DFT results

When TiV2NbO8 (Pm) (uniaxial [001] strain of -1.5%) is calculated with DFT (PBEsol), the density of states within about 0.4 eV of the Fermi energy is 0.326 states/eV per atom, the spin polarization near the Fermi level is 46.65 %, the max. atomic spin moment m_s is 0.918 μB, the E_strained − E_unstrained is 0.570 meV per atom and the uniaxial tensile stress (negative in compression) is -0.603 GPa.
We ran DFT (PBEsol) on Ti3MoAl8 (Imm2) (-1.5% biaxial strain in the (001) plane) and found that its density of states within about 0.4 eV of the Fermi energy is 0.543 states/eV per atom, its E_strained − E_unstrained is 5.292 meV per atom and its avg. in-plane stress (+ = tension) is -3.678 GPa.
We ran DFT (PBE) on ordered NbSe1.5Te0.5 (P3m1) and found that its density of states within about 0.4 eV of the Fermi energy is 0.633 states/eV per atom.
When AlB3N4 (P-6m2) (under 4 GPa) is calculated with r2SCAN meta-GGA, the density of states within about 0.4 eV of the Fermi energy is 0.149 states/eV per atom.
We ran DFT (PBEsol) on Ni10Zn3Si3 (Amm2) and found that its density of states within about 0.4 eV of the Fermi energy is 0.507 states/eV per atom.
When RuCoNiPdSi8 (R3m) is calculated with DFT (PBEsol), the density of states within about 0.4 eV of the Fermi energy is 0.295 states/eV per atom.
When Ge2Sn (P3m1) is calculated with r²SCAN+rVV10, the density of states within about 0.4 eV of the Fermi energy is 0.111 states/eV per atom.
When CrTi2TaC4 (Cmmm) is calculated with DFT (PBE), the density of states within about 0.4 eV of the Fermi energy is 0.310 states/eV per atom and the max. atomic spin moment m_s is 1.517 μB.
When PdAu4Cu3Sn4 (C2/m) (under 1.5 GPa) is calculated with DFT (PBEsol), the density of states within about 0.4 eV of the Fermi energy is 0.332 states/eV per atom.
When Ru2ZrN3 (P-3m1) is calculated with DFT (PBE), the density of states within about 0.4 eV of the Fermi energy is 0.641 states/eV per atom.
When ordered W0.5Mo0.5S2 (Pm) is calculated with DFT-LDA, the density of states within about 0.4 eV of the Fermi energy is 0.317 states/eV per atom.
We ran WC on H2PbFe2As2O10 (C2/m) (-3% biaxial strain parallel to (100)) and found that its density of states within about 0.4 eV of the Fermi energy is 0.300 states/eV per atom, its spin polarization near the Fermi level is -22.83 % and its max. atomic spin moment m_s is 3.589 μB.
When ordered Hf0.125Ti0.875N (P2/m) ((100) biaxial strain, ε_∥ = -1.5%, ε_⊥ = 0) is calculated with DFT-LDA, the density of states within about 0.4 eV of the Fermi energy is 0.366 states/eV per atom, the E_strained − E_unstrained is 10.59 meV per atom and the avg. in-plane stress (+ = tension) is -12.39 GPa.
We ran r2SCAN meta-GGA on MgAl3B8 (Pmmm) ((001) biaxial strain, ε_∥ = +3.6%, ε_⊥ = 0) and found that its density of states within about 0.4 eV of the Fermi energy is 0.113 states/eV per atom, its E_strained − E_unstrained is 32.25 meV per atom and its avg. in-plane stress (+ = tension) is 15.03 GPa.
We ran DFT (PBE) on MnCoNi2 (Pmmm) (+1.5% biaxial strain parallel to (010)) and found that its density of states within about 0.4 eV of the Fermi energy is 1.204 states/eV per atom and its max. atomic spin moment m_s is 2.896 μB.
We ran DFT (PBEsol) on CoZn2O3 (Cmc21) (ISPIN = 1) and found that its density of states within about 0.4 eV of the Fermi energy is 0.491 states/eV per atom.